First-principles data

| Formula | Space group | Case | Theory | Result |
|---|---|---|---|---|
| La₂O₂(O₂) | #12 | C_{O}, 4i site at (0.43, 0, 0.57) | r²SCAN with HSE06 band edges | N_unpaired (q = +2) 0.00; N_unpaired (q = +1) 1; N_unpaired (q = 0) 2; N_unpaired (q = -1) 1; N_unpaired (q = -2) 0.00 |
| Sr2MgTeO6 | C2/m | Mg vacancy | r²SCAN with HSE06 band edges | N_unpaired (q = -1) 1; N_unpaired (q = -2) 0.00 |